Calculated properties

B2GP-PLYP-D3(BJ)//ωB97X-D3(BJ) gives the dipolar dissociation (DD) channel e⁻ + AlCl(OSiH3) → Cl⁻ + [Al(OSiH3)]⁺ + e⁻ (gas phase) (remark: not checked against measurements) a thermochemical onset at 0 K of 8.24 eV. CCSD(T)//ωB97X-D3(BJ) gives the gas-phase ion-pair dissociation e⁻ + SnH$_2$(CF$_3$) → SnH(CF$_3$)⁺ + H⁻ + e⁻ (remark: not checked against measurements) a thermochemical onset at 0 K of 10.25 eV. ωB97M-V//ωB97X-D3(BJ) predicts that the gas-phase dissociative electron attachment e⁻ + OCH2CF3 → CF3CH2 + O⁻ (parent molecule: 2,2,2-trifluoroethoxyl radical) (remark: not checked against measurements) has a thermochemical onset at 0 K of 2.48 eV. ωB97M-V//ωB97X-D3(BJ) gives the gas-phase ion-pair formation e⁻ + PhCOOH → Ph⁺ + HOCO⁻ + e⁻ (parent molecule: benzoic acid) (remark: not checked against measurements) a thermochemical onset at 0 K of 11.23 eV. r2SCAN-D4//ωB97X-D3(BJ) gives the gas-phase dissociative ionization e⁻ + Hf(NH2)3(NMe2) → Hf(NH2)2(NMe2) + NH2⁺ + 2 e⁻ (remark: not checked against measurements) a thermochemical onset at 0 K of 15.42 eV. r2SCAN-D4//ωB97X-D3(BJ) predicts that the gas-phase dissociative ionization e⁻ + tBuNH2 → tBu⁺ + NH2 + 2 e⁻ (parent molecule: tert-butylamine) has a thermochemical onset at 0 K of 9.97 eV. B2GP-PLYP-D3(BJ)//ωB97X-D3(BJ) gives the gas-phase ion-pair formation e⁻ + AlMe3(OH2) → AlMe2(OH2)⁺ + CH3⁻ + e⁻ (remark: not checked against measurements) a thermochemical onset at 0 K of 8.54 eV. r2SCAN-D4//ωB97X-D3(BJ) predicts that the gas-phase dissociative ionization e⁻ + WO2Cl2 → WO2Cl + Cl⁺ + 2 e⁻ (remark: not checked against measurements) has a thermochemical onset at 0 K of 17.76 eV. ωB97M-V//ωB97X-D3(BJ) predicts that the gas-phase dissociative electron attachment e⁻ + SeCl3 → SeCl2⁻ + Cl (remark: not checked against measurements) has a thermochemical onset at 0 K of -1.38 eV. B2GP-PLYP-D3(BJ)//ωB97X-D3(BJ) predicts that the gas-phase ion-pair formation e⁻ + Ni(C2H4)(CO)2 → Ni(CO)2⁻ + C2H4⁺ + e⁻ (remark: not checked against measurements; the double hybrid and the other functionals disagree; spin-contaminated) has a thermochemical onset at 0 K of 13.13 eV. r2SCAN-D4//ωB97X-D3(BJ) gives the gas-phase dissociative electron attachment e⁻ + SiMe3(NHtBu) → SiMe2(NHtBu)⁻ + CH3 (remark: not checked against measurements) a thermochemical onset at 0 K of 2.85 eV. r2SCAN-D4//ωB97X-D3(BJ) gives the polar dissociation of an isolated Bi(SiH$_3$)$_2$ molecule to Bi(SiH$_3$)⁺ and SiH$_3$⁻ by electron impact (remark: not checked against measurements) a thermochemical onset at 0 K of 8.32 eV. ωB97M-V//ωB97X-D3(BJ) gives the gas-phase ion-pair formation e⁻ + Ru(CO)4(SMe2) → Ru(CO)4⁻ + Me2S⁺ + e⁻ (remark: not checked against measurements) a thermochemical onset at 0 K of 7.93 eV. r2SCAN-D4//ωB97X-D3(BJ) gives the gas-phase dissociative ionization e⁻ + B(NMe2)2 → B(NMe2)⁺ + NMe2 + 2 e⁻ (remark: not checked against measurements) a thermochemical onset at 0 K of 11.44 eV. r2SCAN-D4//ωB97X-D3(BJ) predicts that gas-phase negative ion formation via e⁻ + CoBr$_3$ → CoBr$_2$ + Br⁻ (remark: not checked against measurements) has a thermochemical onset at 0 K of -1.23 eV. r2SCAN-D4//ωB97X-D3(BJ) predicts that the gas-phase ion-pair dissociation e⁻ + CCl$_2$Br → CCl$_2$⁺ + Br⁻ + e⁻ (remark: not checked against measurements) has a thermochemical onset at 0 K of 8.02 eV. CCSD(T)//ωB97X-D3(BJ) predicts that the gas-phase dissociative electron attachment e⁻ + Sn(tBu) → Sn⁻ + tBu (remark: not checked against measurements) has a thermochemical onset at 0 K of 0.60 eV. PBE0-D3(BJ)//ωB97X-D3(BJ) gives the gas-phase dissociative ionization e⁻ + ZnMe2(py) → ZnMe(py) + CH3⁺ + 2 e⁻ (py: pyridine) (remark: not checked against measurements) a thermochemical onset at 0 K of 12.82 eV. B2GP-PLYP-D3(BJ)//ωB97X-D3(BJ) predicts that the gas-phase dissociative ionization e⁻ + Cu(acac)(CO) → Cu(CO) + acac⁺ (rearranged) + 2 e⁻ (acac: acetylacetonato) (remark: not checked against measurements) has a thermochemical onset at 0 K of 13.12 eV. r2SCAN-D4//ωB97X-D3(BJ) gives the gas-phase dissociative ionization e⁻ + IrCp(PF3) → Ir(PF3)⁺ + Cp + 2 e⁻ (remark: not checked against measurements; a ground state's spin is unsure) a thermochemical onset at 0 K of 11.59 eV. ωB97M-V//ωB97X-D3(BJ) gives the process TeH(SiH$_3$)(g) + e⁻ → Te(SiH$_3$)(g) + H⁺(g) + 2e⁻ (remark: not checked against measurements) a thermochemical onset at 0 K of 16.13 eV. CCSD(T)//ωB97X-D3(BJ) predicts that the gas-phase dissociative ionization e⁻ + SO2F2 → SOF2⁺ + O + 2 e⁻ (remark: not checked against measurements) has a thermochemical onset at 0 K of 16.37 eV. CCSD(T)//ωB97X-D3(BJ) gives the gas-phase dissociative ionization e⁻ + dmap → (CH3)2NCH2CHO⁺ + CH3 + 2 e⁻ (parent molecule: 1-dimethylamino-2-propoxyl radical) (remark: not checked against measurements) a thermochemical onset at 0 K of 8.29 eV. r2SCAN-D4//ωB97X-D3(BJ) predicts that Cl-atom loss on electron ionization of gaseous GeClBr$_3$ (products: GeBr$_3$⁺ + Cl + 2 e⁻) (remark: not checked against measurements) has a thermochemical onset at 0 K of 11.74 eV.